Relaxed structures from a DFT study of Mg on Al's site next to Y on Al's site in AlN (P63mc)

They can include metastable forms, forms that only their symmetry keeps from distorting, and reference structures, such as a clean host or a free molecule. Many lattices were held, and may come from another functional. Learned potentials proposed many of the starting structures, and made any amorphous part.

A supercell with the defect (78 Al, 1 Mg, 80 N and 1 Y atoms, charge +1, net moment 2 μB), relaxed in HSE06:
160
Lattice="-12.4285 0 0 6.2142 -5.3817 9.9579 -1.5536 13.4542 0" pbc="T T T"
Al -3.113 1.807 0.001
Al -7.753 4.504 0.002
Al -4.67 4.486 0.006
Al -1.565 4.492 0.005
Al -12.431 7.148 0
Al -9.317 7.153 0.006
Al -6.216 7.18 0.011
Al -3.13 7.152 0.012
Al -10.871 9.773 0.021
Al -7.765 9.859 0.004
Al -9.236 12.602 0.02
Al -6.217 12.564 0
N -1.754 -0.785 1.822
N -10.462 -0.69 1.802
N -1.558 9.631 1.825
N -7.708 -0.879 1.896
N -4.695 -0.888 1.893
N -9.272 1.845 1.891
N -6.213 1.805 1.898
N -3.138 1.835 1.897
N -0.001 1.776 1.899
N -10.87 4.468 1.904
N -7.756 4.506 1.906
N -4.678 4.49 1.912
N -1.558 4.475 1.903
N -3.136 7.126 1.913
N 0.019 7.121 1.898
N -9.322 7.167 1.907
N -6.22 7.183 1.914
N -10.888 9.861 1.911
N -7.776 9.864 1.909
N -4.663 9.869 1.903
Y -1.452 11.722 2.299
Al -7.747 0.918 2.499
Al -4.667 0.907 2.487
Al -1.609 0.949 2.488
Al -10.819 1.041 2.516
Al -9.299 3.627 2.499
Al -6.219 3.591 2.495
Al -3.123 3.607 2.491
Al -0.007 3.591 2.487
Al -10.865 6.253 2.498
Al -7.762 6.288 2.506
Al -4.685 6.268 2.509
Al -1.558 6.263 2.486
Al -9.315 8.947 2.503
Al -3.133 8.911 2.485
Al 0.005 8.887 2.499
Al -6.215 8.967 2.501
Al -10.716 11.626 2.541
Al -7.741 11.651 2.507
Al -4.714 11.671 2.488
N -9.311 -1.799 4.406
N -6.215 -1.791 4.394
N -3.108 -1.786 4.384
N -7.77 0.894 4.391
N -4.663 0.897 4.388
N -1.558 0.901 4.385
N 1.555 0.901 4.39
N -9.319 3.59 4.396
N -6.224 3.584 4.397
N -3.11 3.588 4.39
N -0.003 3.583 4.385
N -7.769 6.283 4.412
N -4.676 6.282 4.425
N -1.554 6.274 4.386
N 1.555 6.274 4.397
N -9.328 8.966 4.395
N -6.217 8.97 4.407
N -3.104 8.971 4.383
N -0.002 8.963 4.39
N 0.014 -1.786 4.512
Al -7.757 -0.89 5.004
Al -4.659 -0.893 4.986
Al -1.56 -0.889 5.005
Al 1.571 -0.886 5.034
Al -9.313 1.798 4.99
Al -6.214 1.789 4.982
Al -3.112 1.794 4.98
Al -0.009 1.794 4.985
Al -7.77 4.486 4.994
Al -4.665 4.47 4.964
Al -1.556 4.48 4.975
Al 1.548 4.478 4.978
Al -9.326 7.172 4.993
Al -6.23 7.183 5.01
Al -3.1 7.179 4.96
Al -0.002 7.168 4.978
Al -7.775 9.872 4.977
Al -4.652 9.876 4.968
Al -1.553 9.859 5.007
Al 1.547 9.856 4.994
N -6.23 -3.571 6.861
N -3.087 -3.57 6.858
N 0.003 -3.598 6.9
N 3.098 -3.584 6.884
N -7.77 -0.894 6.89
N -4.662 -0.898 6.882
N -1.558 -0.883 6.895
N 1.568 -0.887 6.91
N -6.218 1.783 6.878
N -3.109 1.791 6.879
N -0.001 1.793 6.88
N 3.103 1.785 6.877
N -7.775 4.476 6.897
N -4.661 4.464 6.864
N -1.557 4.481 6.877
N 1.544 4.478 6.87
N -9.331 7.176 6.895
N -3.096 7.183 6.862
N -0.006 7.177 6.871
N -6.228 7.181 6.961
Al -4.638 6.262 7.352
Al -6.211 9.04 7.445
Al -6.217 -1.784 7.477
Al -3.103 -1.78 7.474
Al 0 -1.79 7.458
Al 3.11 -1.792 7.487
Al -7.774 0.897 7.477
Al -4.66 0.893 7.47
Al -1.553 0.903 7.477
Al 1.55 0.902 7.486
Al -6.214 3.571 7.454
Al -3.102 3.577 7.461
Al -0.005 3.584 7.47
Al 3.086 3.573 7.46
Al -7.81 6.256 7.515
Al -1.549 6.274 7.452
Al 1.534 6.269 7.451
Al -3.108 8.977 7.465
Al 0 8.966 7.476
Al 3.104 8.983 7.458
N 4.657 -4.46 9.349
N -4.643 -4.291 9.3
N 3.061 3.544 9.348
N -6.204 3.563 9.349
N -4.429 6.146 9.28
N 1.506 6.262 9.339
N -1.554 -4.475 9.369
N 1.553 -4.484 9.375
N -6.228 -1.763 9.375
N -0.001 -1.788 9.366
N 3.1 -1.786 9.379
N -3.086 -1.75 9.369
N -4.657 0.896 9.369
N -1.547 0.91 9.374
N 1.537 0.892 9.378
N 4.648 0.901 9.376
N -3.096 3.57 9.369
N -0.01 3.585 9.371
N 4.557 6.205 9.439
N -1.546 6.268 9.353
Mg -6.179 7.242 9.695
Al -6.216 -3.558 9.94
Al -3.093 -3.533 9.943
Al 4.626 4.386 9.909
Al 3.021 7.201 9.903
Al 0.007 -3.57 9.955
Al -4.658 -0.896 9.956
Al 1.542 4.478 9.952
